[DFT-r2SCAN] Pd₂Al₃ in P3̄m1, #164, unsupported Ø 0.97 nm nanowire with [0001] axial orientation, made, longitudinal transport at 300 K, one 24-atom Al₁₄Pd₁₀ unit per period (remark: not checked against measurements): ballistic conductance = 6.25 G₀, area-specific ballistic conductance G_bal/A = 0.654 ×10¹⁵ S/m², ratio of ballistic conductance per cross-sectional area to that of the bulk = 1.50, fraction of bulk conductivity at the same constant scattering time = 0.975
[PBEsol on rescaled r2SCAN geometries] NiSi in Pnma, #62, unsupported Ø 1.51 nm nanowire with [001] axial orientation, made, longitudinal transport at 300 K, one 84-atom Ni₄₂Si₄₂ unit per period (remark: not checked against measurements; partly reconstructed from the ideal cut): G_ball (ΔE_F = -0.2 eV) = 4.95 G₀, G_ball (ΔE_F = -0.1 eV) = 4.96 G₀, G_ball (ΔE_F = +0.1 eV) = 4.87 G₀, G_ball (ΔE_F = +0.2 eV) = 5.44 G₀
[PBEsol + non-self-consistent spin-orbit coupling on rescaled r2SCAN geometries] TaC in Fm3̄m, #225, unsupported Ø 1.27 nm nanowire with [110] axial orientation, made, longitudinal transport at 300 K, one 36-atom Ta₁₈C₁₈ unit per period (remark: not checked against measurements; functionals differ widely on its moments; its moments gain little, and may vanish with more k-points): ballistic conductance = 7.08 G₀, area-specific ballistic conductance G_bal/A = 0.437 ×10¹⁵ S/m², ratio of ballistic conductance per cross-sectional area to that of the bulk = 0.404, fraction of bulk conductivity at the same constant scattering time = 0.147
[PBEsol on rescaled r2SCAN geometries] ScAl in Pm3̄m, #221, unsupported Ø 1.52 nm nanowire with [100] axial orientation, made, longitudinal transport at 300 K, one 32-atom Al₁₆Sc₁₆ unit per period (remark: not checked against measurements): G_ball (ΔE_F = -0.2 eV) = 8.65 G₀, G_ball (ΔE_F = -0.1 eV) = 10.4 G₀, G_ball (ΔE_F = +0.1 eV) = 9.45 G₀, G_ball (ΔE_F = +0.2 eV) = 10.3 G₀